Calculated properties

compound	space group	system	functional	remark	result
ZnAlCr4S8	F-43m	-	DFT (r2SCAN)	without LO-TO splitting	highest Γ-point phonon frequency 396 cm-1
Sr4Mn3O10	Cmce	-	r²SCAN+U	-	F_vib(50 K) 62 meV atom⁻¹; F_vib(100 K) 60 meV atom⁻¹; F_vib(200 K) 50 meV atom⁻¹; F_vib(298 K) 32 meV atom⁻¹; F_vib(600 K) -60 meV atom⁻¹; F_vib(1000 K) -238 meV atom⁻¹
Ba3Ca2Si2N6	C2/c	temp. 300 K	DFT (r2SCAN)	-	100 × F_cubic/F_harmonic at classical thermal displacements 15; Γ_4ph as a percentage of Γ_total for heat-carrying phonons 7; tunnelling contribution as a percentage of thermal conductivity 11
BaYCuSe3	Cmcm	-	HSE06+SOC	-	undoped electrical conductivity over relaxation time at 900 K 0.00013 ×10¹⁸ per Ω m s
MgZnO2	Pmc21	-	DFT (r2SCAN)	signs depend on the cell's orientation	piezoelectric strain coefficient d15 9.8 pC/N; piezoelectric strain coefficient d24 9.5 pC/N; piezoelectric strain coefficient d31 6.7 pC/N; piezoelectric strain coefficient d32 7.2 pC/N; piezoelectric strain coefficient d33 -15.5 pC/N
Ag2Al2SeS3	C2	-	DFT (r2SCAN)	signs depend on the cell's orientation	ionic Pockels coefficient r32 1.04 pm/V; ionic Pockels coefficient r43 0.91 pm/V; ionic Pockels coefficient r12 -0.96 pm/V; ionic Pockels coefficient r52 0.70 pm/V; ionic Pockels coefficient r41 0.65 pm/V; ionic Pockels coefficient r61 -0.76 pm/V
ZrSe	Pnma	-	DFT (r2SCAN)	-	percent a-axis strain at 1% volumetric strain 0.19; percentage b-axis strain at 1% volumetric strain 0.39; Δc/c_0 in percent at a ΔV/V_0 of 1% 0.42
CaCuAs2O7	P21/c	-	DFT (r2SCAN)	-	average on-site force constant of Ca 105 N/m; average on-site force constant of Cu 208 N/m; average on-site force constant of As 769 N/m; average on-site force constant of O 272 N/m
D024 TiPd3	P63/mmc	-	DFT (r2SCAN)	-	λ_ep 0.22; share of the total EPC constant due to the three lowest-frequency phonon branches 8 %; superconducting transition temperature 0.00 K; anisotropic superconducting transition temperature 0.00 K; Sommerfeld constant γ including the electron-phonon factor (1 + λ) 4.3 mJ/(K² mol of formula units); Fermi-level density of states g(E_F) summed over spin 0.37 per eV per atom
BiZnO3	R3	-	DFT (r2SCAN)	signs depend on the cell's orientation	Pockels tensor component r51 (electronic part) 2.42 pm/V; Pockels tensor component r41 (electronic part) 0.00 pm/V; Pockels tensor component r11 (electronic part) -1.16 pm/V; Pockels tensor component r33 (electronic part) 0.99 pm/V; Pockels tensor component r22 (electronic part) -1.27 pm/V; Pockels tensor component r13 (electronic part) 2.13 pm/V
Ga3PSe3	Pmn21	temp. 300 K	DFT (r2SCAN)	-	median group velocity of heat-carrying phonons along the direction of lowest thermal conductivity 1.6 km s⁻¹; median lifetime of heat-carrying phonons along the direction of lowest thermal conductivity 44 ps
LaAsO3	P21/c	-	DFT (r2SCAN)	without LO-TO splitting	highest Γ-point phonon frequency 758 cm-1